Simulation summary

r²SCAN molecular dynamics gives the recoil ejection of Br from the surface of bromine-modified germanium (100) (starting surface: clean, p(2×2) asymmetric dimers, amount added: 1.6 atoms/nm²) (single trajectory, topmost Br bonded to 1 surface Ge atom and given 3.845 eV of kinetic energy along the outward normal, 1.28 nm² supercell, T = 0 K) a force pulling the Br back (at 17.36 fs) of 1.93 eV/Å, a force pulling the Br back (at 38.43 fs) of 1.73 eV/Å, a force pulling the Br back (at 64.27 fs) of 1.32 eV/Å, a force pulling the Br back (at 91.04 fs) of 0.97 eV/Å and a force pulling the Br back (at 133.04 fs) of 0.39 eV/Å.
rev-vdW-DF2 predicts that the band of the Si-O stretch of OH bonded to Si (mixed with the motion of the slab's own bonds; one mode per cell) at the reacting site before the step O-HfBr3* + H2S → O-HfBr2(SH)* + HBr (earlier: HfBr4 binds at O-H and loses Br as HBr) on hydroxylated α-cristobalite SiO2(101) (single silanols, 4.9 OH/nm²) (computational cell 1.6 nm² in area) has a mean length of the stretching bonds of 1.634 Å.
DFT (r2SCAN) gives WC (P-6m2) (WC-type structure, in compression along [2-1-10], other stresses relaxed) (remark: the structure may change to another form before the highest stress; past the first instability in r2SCAN) a transverse strain (along [0001], at 22% compressive strain) of 8.3 %, a transverse strain (along [0001], at 23% compressive strain) of 9.9 %, a transverse strain (along [0001], at 24% compressive strain) of 11.5 %, a transverse strain (along [0001], at 26% compressive strain) of 13.4 %, a transverse strain (along [0001], at 28% compressive strain) of 14.6 % and a transverse strain (along [0001], at 30% compressive strain) of 16.9 %.
r²SCAN ΔSCF on r²SCAN+rVV10 geometries gives an F atom (in F4S; bonded to S; F-S 1.58 Å) of reacted SF6 (split into F4S (on La) and 2 × F (on La)) on bare hexagonal La2O3(0001) (coverage 0.83 per nm²) (remark: not checked against measurements; other products may be lower; a little less sure, as it converged slowly) a core-level F 1s binding-energy shift (relative to F bonded to S in gaseous SF6) of -2.12 eV and a final-state (screening) part of the F 1s shift (relative to F bonded to S in gaseous SF6) of -1.86 eV.
DFT (r2SCAN) predicts that an O atom (bonded to 2 In, 1 Ga and 1 Zn; 3.40 Å from the defect) at interstitial H (charge -1; as H on metal; nearest metals Ga at 1.7 Å, Zn at 1.7 Å, Ga at 2.4 Å, In at 2.9 Å and In at 2.9 Å) in a-InGaZnO (In:Ga:Zn = 3:2:1) (remark: such values missed their lab check; a learned potential made the glass; usually not the lowest form at this charge) has a quadrupole coupling C_Q of ¹⁷O of -3.96 MHz and a field-gradient asymmetry η of 0.85.
transition-state theory on PBEsol with r²SCAN+rVV10's prefactor predicts that a single Cr adatom on Si(111), with one Cl on each top Si atom (remark: the same calculation in r2SCAN+rVV10 missed its lab check on barriers; the adatom is metastable, as it's lower once it enters or rearranges the surface) has a rate per path of hopping in the easiest direction (25 °C) of 6.5e+09 s⁻¹, a rate per path of hopping in the easiest direction (100 °C) of 2.4e+10 s⁻¹ and a rate per path of hopping in the easiest direction (250 °C) of 1e+11 s⁻¹.
HSE06 on r²SCAN geometries gives V-doped Ge (Fd-3m, 3.12 at.% substitutional V, 1.4×10²¹ cm⁻³) (periodic arrangement of neutral dopant atoms, undoped bulk r2SCAN cell dimensions, without spin-orbit coupling, E_CBM evaluated at L) (remark: this method missed its lab check; the band edge that is followed isn't the host's outermost in this method) a theoretical change in the band gap (undoped host with as many holes in jellium) of -0.017 eV.
hybrid DFT (HSE06) predicts that the molecular O2 interstitial defect in amorphous GaZnO (Ga/Zn = 1/2) (at a site beside a void where it rests at charge 0 as a triplet O2 molecule, with O–Zn bonds of 2.46 Å and 2.36 Å) (remark: a learned potential made the glass; not checked against measurements, and a related check on crystals missed; one site in one model) has a transition level below conduction band (0/-2) of 0.94 eV, a transition level below conduction band (0/-1) of 1.21 eV and a transition level below conduction band (-1/-2) of 0.66 eV.
rev-vdW-DF2//r²SCAN+rVV10 gives the reaction Fe(py)* + pyridine(g) → Fe(py)2* (py = pyridine) at a top Fe atom (originally bonded to 5 Cl) on FeCl2(10-14) (periodic surface cell, 1.50 nm² in area) (remark: not checked against measurements; its electronic state is in doubt) a reaction energy of the ligand's uptake of -0.71 eV.
hybrid DFT (HSE06) predicts that a defect pair of a substitutional zirconium impurity at the aluminum site and a substitutional oxygen impurity at the nitrogen site in AlN (charge +1, spin 1/2, about Cs symmetry, nucleus: N with 4 Al at 1.90 to 2.00 Å and 1 Zr at 2.69 Å, 2.69 Å from the atom with the most spin) has a principal ¹⁴N hyperfine value (smallest in size) of 1.84 MHz, a principal ¹⁴N hyperfine value (middle in size) of 1.89 MHz, a principal ¹⁴N hyperfine value (largest in size) of 4.54 MHz and a core-polarization part of the isotropic ¹⁴N hyperfine coupling of -0.26 MHz.
DFT (r2SCAN) predicts that S at the coincidence-site interface formed by Ru(0001) and WC-structure TaN(0001) with Ta termination (1 solute per 1.01 nm², 16:13 surface unit cell match, twist angle 13.9°, TaN strain 2.2% and 2.2%) (remark: not checked against measurements; an idealized interface, with no sites tried inside the TaN; the host has moments that may be an artifact; the conductor would break within itself first) has a free-surface segregation energy from a substitutional site in bulk Ru (negative if bound) (solute on the Ru fracture surface) of -4.81 eV.
r²SCAN+rVV10 predicts that a surface F atom (bonded to Hf; 0.5 Å below the adsorbate-free surface's top heavy atom) beside intact adsorbed trisilylamine on fluorinated monoclinic HfO2(-111), with 18.3 F per nm² (coverage 0.76 per nm²) (remark: the surface is metastable, as it has a lower form; a bond of the surface opens) has a bond length F-Hf of 1.92 Å.
ωB97X-D3(BJ) gives the product complex of the gas-phase ligand exchange V(N(CH3)2)4 + AlCl3 → V(N(CH3)2)3Cl + Al(N(CH3)2)Cl2 (calculated as a doublet) a Al-N distance (bond that the reaction forms) of 1.89 Å and a Al-N Mayer bond order (bond that the reaction forms) of 0.73.
optB88-vdW//rev-vdW-DF2 gives CH3OH* → CH2OH* + H* on acac-precovered Rh(211) (1.7 acac/nm²) (1.78 nm² cell, acac: acetylacetonate) (remark: the same calculation in rev-vdW-DF2 missed its lab check on clean surfaces' barriers; the barrier may be too high, as the path starts above the reactants' lowest state) an activation barrier from the adsorbed reactant of 0.81 eV and a reverse activation barrier from the separately adsorbed products of 0.84 eV.
PBEsol on rescaled r²SCAN geometries predicts that the V_N–O complex in V2N (P-31m, trigonal) (energetically preferred site on the N sublattice) (remark: not checked against measurements; includes the vacancy's move to another kind of site) has a log10 of the vacancies per host atom needed to trap half of the O (100 °C) of -27.7, a log10 of the vacancies per host atom needed to trap half of the O (400 °C) of -15.2 and a log10 of the vacancies per host atom needed to trap half of the O (800 °C) of -9.5.
rev-vdW-DF2//r²SCAN+rVV10 predicts that the reaction Zr(CH3CN)2* + 4 F* → Zr vacancy + ZrF4(CH3CN)2(g) at a top Zr atom (originally bonded to 6 F; already out on the surface, 6.4 Å from its lattice site) on ZrO2(-111) (monoclinic, fluorinated surface, 18.0 F/nm²) (1.33 nm² supercell with the surface rebuilt) (remark: not checked against measurements; a state may be metastable; includes a rearrangement of the surface; the surface has many rebuilt forms, and lower ones may exist; the surface is metastable, as it has a lower form) has a desorption energy of the etch product of 3.37 eV.
r²SCAN+rVV10 predicts that the initially clean α-Al2O3(1-102) surface after adsorption of 4.1 HBr molecules per nm² (periodic surface cell, 1.22 nm² in area) has a number of broken back bonds in the cell of 0.
rev-vdW-DF2 predicts that a bilayer of α-In2Se3-type In2S3 (fourfold side down) on α-In2Se3-type In2S3 (fourfold side up) sliding from AcBbA BcCaB to AcBbA CaAbC stacking (sites lettered from the bottom, anions in capitals) (remark: not checked against measurements; a layer's own planes slip at some shifts, so it may keep its form only by symmetry) has a peak interlayer shear stress of 333 MPa.
rev-vdW-DF2 with HSE06 band edges gives Re on Al's site in Ga7AlAs8 (F-43m) (an ordered alloy, with the pure elements as reservoirs) (remark: not checked against measurements) a formation energy with Fermi level in mid gap of 3.50 eV and a most stable charge with Fermi level in mid gap of 0.00 e.
HISS predicts that a substitutional platinum impurity at the titanium site in rutile TiO2 (P4_2/mnm, tetragonal) (M_tot = 2 μ_B at q = +2, M_tot = 1 μ_B at q = +1) (remark: the spin is unsure; depends on the cell's size; the host also self-traps holes; such values missed their lab check) has a vertical photoionization energy (hole release from charge +2) of 2.09 eV.
optB88-vdW//rev-vdW-DF2 gives Si3H8* → SiH3SiH2SiH2* + H* on Si-terminated CoSi2(111) with 4.0 Cp nm⁻² preadsorbed (slab area 1.49 × 10⁻¹⁴ cm² per cell) (remark: the same calculation in rev-vdW-DF2 missed its lab check on clean surfaces' barriers; the layer has a lower arrangement that the search missed) an activation barrier from the adsorbed reactant of 1.35 eV and an energy of the transition state relative to the gas-phase reactant of 0.61 eV.
HISS gives an interface-adjacent O vacancy for o-HfO2(100) on a-Al2O3 (o-HfO2, d = 2.8 Å from interface 2, 4 Hf neighbours) (remark: one site in one model; shallow levels aren't counted; a nearby site is lower; a lower state of another sort isn't counted) a stable charge with the Fermi level at the VBM of orthorhombic HfO2 of 2 e and a stable charge with the Fermi level at the CBM of orthorhombic HfO2 of -2 e.
G0W0@ωB97X-D3(BJ)//ωB97X-D3(BJ) gives gaseous MoO2Cl(OH) (name: chloro(hydroxo)dioxomolybdenum) (remark: not checked against measurements) a binding energy of occupied level 7 (counted from the highest, with levels of like energy grouped) of 14.2 eV, a binding energy of occupied level 8 (counted from the highest, with levels of like energy grouped) of 14.9 eV, a binding energy of occupied level 9 (counted from the highest, with levels of like energy grouped) of 15.3 eV, a binding energy of occupied level 10 (counted from the highest, with levels of like energy grouped) of 18.5 eV, a binding energy of occupied level 11 (counted from the highest, with levels of like energy grouped) of 25.0 eV and a binding energy of occupied level 12 (counted from the highest, with levels of like energy grouped) of 28.8 eV.
RPBE on r²SCAN geometries predicts that an extra La atom in amorphous W50Si20N30 (relaxed from the largest voids, mean over sites) (remark: not checked against measurements; a learned potential made the glass) has a solution energy (against bulk La) of -1.11 eV.
DFT (r2SCAN) gives an O atom (bonded to 2 In and 2 Zn; 2.71 Å from the defect) at an O vacancy with one H 3.6 Å away (charge -1; as H on metal; the missing O was bonded to 1 In and 3 Zn; the metals nearest to the vacant site are In at 2.0 Å, Zn at 2.1 Å, In at 2.4 Å, In at 2.6 Å and Zn at 3.1 Å) in amorphous In-Zn oxide (In:Zn = 1:1) (remark: not checked against measurements; a learned potential made the glass; it may ionize in a larger cell; metals trap two of the electrons, and in HSE06 such forms are almost never as stable as charge +1; without the cell's charged background, about 0.2 eV higher per unit of positive charge; with the core hole its sign may differ) an initial-state O 1s binding-energy shift (relative to its element's mean in the defect-free film) of 0.05 eV and an initial-state O 1s binding-energy shift (relative to the same atom without the defect) of -0.08 eV.
RPBE predicts that diffusion of the pair of substitutional Ti and a vacancy on Al sites along the (211) twin boundary in θ-CuAl2 (remark: not checked against measurements; a lower path may exist) has a migration barrier (along [01-1]) of 1.19 eV, a migration barrier (in the plane, perpendicular to [01-1]) of 1.19 eV, a migration barrier in the easiest direction minus the bulk's of -0.14 eV and a migration barrier in the easiest direction minus the bulk's, plus the segregation energy of -0.44 eV.
LAK on r²SCAN geometries predicts that an O vacancy (charge +1; the missing O was bonded to 2 Ga and 1 Zn; nearest metals Ga at 1.6 Å, Zn at 1.8 Å, Ga at 3.1 Å, Zn at 3.3 Å and Ga at 3.5 Å) in amorphous gallium zinc oxide with an atomic Ga:Zn ratio of 2:1 (remark: not checked against measurements; a learned potential made the glass; this form is never the stable one in HSE06) has a standard deviation of the whole ESR pattern from In, Ga and H hyperfine splittings of 90.1 mT, a standard deviation of the whole ESR pattern from In, Ga and H hyperfine splittings (without the nucleus that adds most) of 4.1 mT and a participation ratio of the spin (as a share of a cell of about 170 atoms) of 0.036.
hybrid DFT (HSE06) gives interstitial oxygen in amorphous InGaZnO4 (at a site where it rests at charge 0 as a peroxide ion, with O bonded to Ga at 1.98 Å, Zn at 2.23 Å, In at 2.25 Å, and O bonded to Ga at 1.97 Å, Zn at 2.43 Å, Fermi level at the conduction band minimum, against ½O2) (remark: a learned potential made the glass; not checked against measurements, and a related check on crystals missed; a single hole may be bound too weakly; one site in one model) a formation energy (charge -1) of -0.06 eV.
TASK on r²SCAN geometries gives bulk GaAs (F-43m) in which Hg substitutes for 6.25% of the Ga (N_Hg = 1.4×10²¹ cm⁻³) (non-SOC calculation, ordered array of neutral impurities, host at its undoped r2SCAN lattice constants) (remark: not checked against measurements) a number of free holes per dopant of 1.
ωB97M-V/SMD//B3LYP-D4 gives the wet-etch step in which H3PO4 in water breaks the Si-O bond of the SiO2 cluster model Si(OH)3-OSi(OSiH3)3 (3 extra explicit H2O, [etchant] = 1 M, associative pathway) (remark: this method missed its lab check) an electronic energy of the product complex relative to the separated reactants of -42.4 kJ/mol.
r²SCAN+rVV10//rev-vdW-DF2 predicts that HI adsorbed on Ru(0001) with a precoverage of 6.9 CH3 nm⁻² (slab area 1.02 × 10⁻¹⁴ cm² per cell) (remark: the same calculation in rev-vdW-DF2 missed its lab check on clean surfaces; an adsorbed state may be short-lived; it binds differently on the clean surface) has a change in adsorption energy from the clean surface (positive if weaker) of 0.64 eV.
rev-vdW-DF2 gives atomic I adsorbed on Co/Si-terminated CoSi(100) precovered with 0.6 iPr-dad per nm² (1.56 nm² cell, iPr-dad: 1,4-diisopropyl-1,4-diazabutadiene) (remark: this method missed its lab check on clean surfaces) an adsorption energy (negative if bound) of -2.89 eV.